According to DFT-PBE, Co1 Ge2 Ni1 Ti2 (space group Pmn2<sub>1</sub>) (under biaxial strain of +2.4% in the (001) plane) has a mean density of states in a window of roughly ±0.4 eV centred on E<sub>F</sub> of 0.760 states/eV per atom, an E(ε) − E(0) of 11.25 meV/atom and a half-trace of the in-plane stress tensor (compression negative) of 5.176 GPa. At the DFT-PBE level, Ni4SiGe3 (space group Pm) (+1.6% biaxial strain in the (010) plane) (remark: doubtful) shows an E(ε) − E(0) of 3.229 meV/atom. At the PBE+D3(BJ) level, NaSrIn3P4 (space group P-43m) shows an effective mass of electrons of 0.05 m_0. According to DFT-PBE, Hf1 Ni1 P1 Zr1 (space group Pm) has a mean Ni-site bond distance (CN = 2) of 2.311 Å.